Sn7Be8VAs16 [I-4]; DFT-r2SCAN; calculated density: 5.09 g/cm^3; formation energy with respect to competing phases: 50 meV/atom; atomisation energy per atom: 3.47 eV per atom
GeTe3 [P1]; r²SCAN+rVV10; calculated density: 6.07 g/cm^3; formation energy with respect to competing phases: 72 meV/atom; atomisation energy per atom: 2.86 eV per atom
Al2Zr3 [P4/mbm]; DFT-r2SCAN; calculated density: 5.30 g/cm^3; atomisation energy per atom: 5.29 eV per atom; density of states at the Fermi energy: 0.971 per eV per atom [observed: Al2Zr3 (P42/mnm): density 5.34 g/cm³ (X-ray density)]
ZrHf2As [P4_2/n]; DFT-r2SCAN; calculated density: 10.76 g/cm^3; formation energy with respect to competing phases: -11 meV/atom; atomisation energy per atom: 6.09 eV per atom; density of states at the Fermi energy: 0.55 per eV per atom
AlW3O8 [P-1]; r²SCAN+U; calculated density: 9.15 g/cm^3; formation energy with respect to competing phases: 55 meV/atom
Ni2Sc2Ge3 [Cmcm]; DFT-r2SCAN; calculated density: 6.42 g/cm^3; formation energy with respect to competing phases: 16 meV/atom; atomisation energy per atom: 4.86 eV per atom; density of states at the Fermi energy: 0.45 per eV per atom
Zn2Y5 [C2/c]; DFT-r2SCAN; calculated density: 4.87 g/cm^3; formation energy with respect to competing phases: 55 meV/atom; atomisation energy per atom: 3.55 eV per atom; density of states at the Fermi energy: 0.63 per eV per atom
Hf7OsO16 [Fm-3m]; DFT-r2SCAN; calculated density: 11.03 g/cm^3; formation energy with respect to competing phases: 126 meV/atom; atomisation energy per atom: 7.42 eV per atom
AuErBaTe3 [Cmcm]; r²SCAN+rVV10; calculated density: 7.85 g/cm^3; formation energy with respect to competing phases: -4 meV/atom
DyAuGe [P63mc]; DFT-r2SCAN; calculated density: 11.55 g/cm^3; formation energy with respect to competing phases: -99 meV/atom; density of states at the Fermi energy: 0.12 per eV per atom
HgAgSe [C2/m]; r²SCAN+rVV10; calculated density: 8.74 g/cm^3; atomisation energy per atom: 2.34 eV per atom
Ca(N3)2 [Fddd]; r²SCAN+rVV10; calculated density: 2.29 g/cm^3; formation energy with respect to competing phases: 65 meV/atom; atomisation energy per atom: 4.69 eV per atom [observed: density 2.2 g/cm³]
HfZn8Si7Sb16 [I-4]; HSEsol; calculated density: 5.41 g/cm^3; formation energy with respect to competing phases: 118 meV/atom
InNbTe2O8 [Pca2_1]; DFT-r2SCAN; calculated density: 6.10 g/cm^3; formation energy with respect to competing phases: -7 meV/atom; atomisation energy per atom: 4.80 eV per atom
CoYSi2 [Cmcm]; DFT-r2SCAN; calculated density: 5.26 g/cm^3; formation energy with respect to competing phases: -6 meV/atom; atomisation energy per atom: 5.29 eV per atom; density of states at the Fermi energy: 0.44 per eV per atom
Ti4TlAlC2 [P-6m2]; DFT-r2SCAN; calculated density: 6.37 g/cm^3; formation energy with respect to competing phases: 7 meV/atom; atomisation energy per atom: 5.69 eV per atom; density of states at the Fermi energy: 0.28 per eV per atom
Al2SeO6 [P4_2/mnm]; DFT-r2SCAN; calculated density: 4.76 g/cm^3; formation energy with respect to competing phases: 34 meV/atom; atomisation energy per atom: 5.06 eV per atom
Pt5Pd2Fe [I4/mmm]; DFT-r2SCAN; calculated density: 17.33 g/cm^3; formation energy with respect to competing phases: -11 meV/atom; atomisation energy per atom: 5.35 eV per atom; density of states at the Fermi energy: 0.79 per eV per atom
SnSc16Ge15O56 [R-3m]; DFT-r2SCAN; calculated density: 5.23 g/cm^3; formation energy with respect to competing phases: 12 meV/atom; atomisation energy per atom: 6.00 eV per atom
Ba2Ca(BO3)2 [C2/m]; DFT-r2SCAN; calculated density: 4.72 g/cm^3; formation energy with respect to competing phases: -35 meV/atom; atomisation energy per atom: 6.31 eV per atom
Sn3In8RuMg4As16 [I-4m2]; r²SCAN+rVV10; calculated density: 5.09 g/cm^3; formation energy with respect to competing phases: 87 meV/atom; atomisation energy per atom: 3.28 eV per atom
K2SiAs2 [Ibam]; r²SCAN+rVV10; calculated density: 2.94 g/cm^3; formation energy with respect to competing phases: -85 meV/atom; atomisation energy per atom: 3.14 eV per atom
V7In24PO56 [Fmm2]; DFT-r2SCAN; calculated density: 6.44 g/cm^3; formation energy with respect to competing phases: 72 meV/atom; atomisation energy per atom: 4.88 eV per atom
Cu2Sr3Ge3 [Cmcm]; DFT-r2SCAN; calculated density: 5.13 g/cm^3; formation energy with respect to competing phases: 38 meV/atom; atomisation energy per atom: 3.60 eV per atom; density of states at the Fermi energy: 0.55 per eV per atom
Pt2CsSe3 [R-3m]; r²SCAN+rVV10; calculated density: 7.55 g/cm^3; formation energy with respect to competing phases: -33 meV/atom; atomisation energy per atom: 4.28 eV per atom
BiLa6S4 [Cmcm]; r²SCAN+rVV10; calculated density: 6.26 g/cm^3; formation energy with respect to competing phases: 45 meV/atom; atomisation energy per atom: 5.66 eV per atom; density of states at the Fermi energy: 0.67 per eV per atom
Ho2RhGe2 [C2/m]; DFT-r2SCAN; calculated density: 9.51 g/cm^3; formation energy with respect to competing phases: -5 meV/atom; density of states at the Fermi energy: 0.39 per eV per atom
AlFeSi [I4mm]; DFT-r2SCAN; calculated density: 5.08 g/cm^3; formation energy with respect to competing phases: 39 meV/atom; atomisation energy per atom: 4.54 eV per atom; density of states at the Fermi energy: 0.18 per eV per atom
Hf2Ti3Si4 [P21/c]; DFT-r2SCAN; calculated density: 7.11 g/cm^3; formation energy with respect to competing phases: -71 meV/atom; atomisation energy per atom: 5.96 eV per atom; density of states at the Fermi energy: 0.53 per eV per atom
RhZr4N3 [P63/mmc]; DFT-r2SCAN; calculated density: 7.74 g/cm^3; atomisation energy per atom: 6.89 eV per atom; density of states at the Fermi energy: 0.522 per eV per atom
Ga2PbO5 [Cmcm]; DFT-r2SCAN; calculated density: 7.10 g/cm^3; formation energy with respect to competing phases: 92 meV/atom; atomisation energy per atom: 4.41 eV per atom
CuInSiTe4 [I-4]; DFT-r2SCAN; calculated density: 5.37 g/cm^3; formation energy with respect to competing phases: 9 meV/atom; atomisation energy per atom: 3.11 eV per atom